{"compound": "CdHgC4N4S4", "space_group": "I-4", "method": "DFT-r2SCAN", "lattice constant a [Å]": 11.62, "lattice constant c [Å]": 4.240, "measured": "a = 11.482 Å (tetragonal)"}
{"compound": "Pb6STe5", "space_group": "P1, No. 1", "method": "DFT-PBEsol", "lattice constant a [Å]": 8.988, "lattice constant b [Å]": 8.978, "lattice constant c [Å]": 11.88}
{"compound": "Cd3Hg3SeTe5", "space_group": "Pmm2, No. 25", "method": "DFT-PBEsol", "lattice constant a [Å]": 4.559, "lattice constant b [Å]": 4.562, "lattice constant c [Å]": 19.22}
{"compound": "UPdSb2", "space_group": "P4/nmm", "system": "Si substituting for Sb (4-fold site), 1 in 16", "method": "DFT-PBEsol", "lattice constant a [Å]": 4.291, "lattice constant c [Å]": 9.398, "mean distance from the doped site to its 4 nearest neighbours [Å]": 2.522, "change in volume per atom [%]": -0.964}
{"compound": "RuFeP2", "space_group": "Pmc21", "method": "DFT-PBEsol", "lattice constant a [Å]": 3.046, "lattice constant b [Å]": 5.962, "lattice constant c [Å]": 5.295}
{"compound": "NbIr3", "space_group": "Pm-3m", "system": "Cd substituting for Ir, 1 in 24", "method": "DFT-r2SCAN", "lattice constant a [Å]": 3.912, "mean distance from the doped site to its 12 nearest neighbours [Å]": 2.819, "change in volume per atom [%]": 0.987}
{"compound": "Pd9Au2Zn", "space_group": "P4/mmm, No. 123", "method": "DFT-r2SCAN", "lattice constant a [Å]": 3.932, "lattice constant c [Å]": 11.79}
{"compound": "Fe6CoPd3Ni2", "space_group": "P4mm, No. 99", "system": "copper on the palladium site (site 3 of 3), Cu doping level: 16.7%", "method": "DFT-r2SCAN", "lattice constant a [Å]": 2.655, "lattice constant c [Å]": 21.11, "mean distance from the doped site to its 12 nearest neighbours [Å]": 2.653, "change in volume per atom [%]": -1.245}